With r2SCAN + T-matrix and Boltzmann transport, we obtain for Sr replacing Si (Sr_Si) in 4H-SiC [P63mc, No. 186] (4H polytype, quasicubic silicon site, -2 charge state, defect density 1 × 10²⁰ cm⁻³, without phonon-electron scattering, orientational average) (remark: this method missed its lab check on dopants that give free carriers; the defect's scattering is probably a little low; may not be converged in the phonon mesh) a 300 K lattice thermal conductivity with phonon MFPs boundary-limited to 20 nm of 24.2 W m-1 K-1, a 300 K lattice thermal conductivity with phonon MFPs boundary-limited to 100 nm of 49.6 W m-1 K-1 and a 300 K lattice thermal conductivity with phonon MFPs boundary-limited to 1000 nm of 77.2 W m-1 K-1.